[r2SCAN+rVV10] amorphous Zn36Ga25Si25In14 oxide (remark: a learned potential made the glass): density ρ = 4.765 g/cm3, modulus of elasticity in tension = 90.4 GPa, mean coordination of the cations = 4.47, mean bond length ⟨d⟩ = 1.914 angstrom, formation energy = -2.12 eV per atom
[r2SCAN+rVV10] a-Si–C–O (52 at.% Si, 38 at.% C and 10 at.% O, density 2.305 g/cm³) (remark: a learned potential made the glass): modulus of elasticity in tension = 151 GPa, mean bond length ⟨d⟩ = 1.937 angstrom, formation energy = -0.142 eV per atom, P = -8.6 GPa
[r2SCAN with HSE06's shift] a-As–Sb–Se (23 at.% As, 19 at.% Sb and 58 at.% Se) (remark: a learned potential made the glass; this method failed a lab check: Tauc gap, between like materials): calculated Tauc band gap = 1.42 eV
[r2SCAN+rVV10] a-Al-Si-O-N (cation ratio Al:Si = 65:35, N/(N+O) = 0.18) (remark: a learned potential made the glass): density ρ = 2.981 g/cm3, modulus of elasticity in tension = 149 GPa, mean coordination of the cations = 4.36, mean bond length ⟨d⟩ = 1.778 angstrom, formation energy = -2.71 eV per atom
[r2SCAN with HSE06's shift] a-SnZnSiOx (Sn:Zn:Si = 51:25:24) (remark: a learned potential made the glass): index of refraction at 633 nm = 1.896
[r2SCAN+D3] amorphous Ge24Sb10Ga8Se44.7Te13.3 (remark: a learned potential made the glass): formation energy = -0.203 eV per atom
[r2SCAN+rVV10] amorphous Si57C25H9O9 at 2.242 g/cm³ (remark: a learned potential made the glass): modulus of elasticity in tension = 120 GPa, mean bond length ⟨d⟩ = 2.034 angstrom, formation energy = -0.162 eV per atom, P = -4.8 GPa
[DFT (r2SCAN)] a-AlHfLaNbOx (Al:Hf:La:Nb = 61:17:14:8) (remark: a learned potential made the glass): static dielectric constant = 14.4
[r2SCAN with HSE06's shift] a-Ge–Te–Se (32 at.% Ge, 53 at.% Te and 15 at.% Se) (remark: a learned potential made the glass): index of refraction at 1550 nm = 4.076
[r2SCAN+rVV10] a-TiTaSiBaOx (Ti:Ta:Si:Ba = 42:40:11:7) (remark: a learned potential made the glass): density ρ = 5.589 g/cm3, modulus of elasticity in tension = 99.0 GPa, mean coordination of the cations = 5.66, mean bond length ⟨d⟩ = 2.023 angstrom, formation energy = -3.15 eV per atom
[r2SCAN with HSE06's shift] a-Al-Zr-Hf-O-N (cation ratio Al:Zr:Hf = 57:22:21, N/(N+O) = 0.29) (remark: a learned potential made the glass): calculated Tauc band gap = 3.91 eV, index of refraction at 633 nm = 2.105
[r2SCAN+rVV10] amorphous indium aluminum oxide (In0.6Al0.4O1.5) (remark: a learned potential made the glass): density ρ = 5.531 g/cm3, modulus of elasticity in tension = 117 GPa, mean coordination of the cations = 5.12, mean bond length ⟨d⟩ = 2.031 angstrom, formation energy = -2.35 eV per atom